First-principles data

Formula & Symmetry & System & Method & Remark & Result \\
\hline
Sr$_2$Zn$_2$Sb$_2$O & P6$_3$/mmc & neutral Sr self-interstitial (Sr$_{i}$), 42-site supercell, all Δμ = 0 relative to the elemental phases & r²SCAN+D3(BJ)-ATM & doubtful & formation energy 2.1 eV \\
ordered Zr$_{0.75}$Ti$_{0.25}$Se$_2$ & R$\bar{3}$m & In on the Zr site (In$_{Zr}$), on 1 of 6 sublattice sites & DFT (LDA) & doubtful: it includes the strain energy of another functional's geometry & substitution energy 3.7 eV \\